Computed values

At the PET-OMAD-S (machine-learned potential) level, As2 Ba1 Bi1 in C2/m shows a V/N of 30 Å³/atom.

At the r2SCAN+rVV10 level, Ga4AlP4As in I-4m2 shows a V/N of 21 Å³/atom.